Calculations on dissociation of adsorbed H2O2 into 2 OH* on Mo(110) precovered with 2.3 EtCp nm⁻² (1.75 nm² cell) with harmonic transition-state theory on RPBE//rev-vdW-DF2 (remark: no saddle, as the path falls straight to the products) yield a log10 of the backward rate constant in s⁻¹ (300 °C, per site at unit coverages) of -29.1.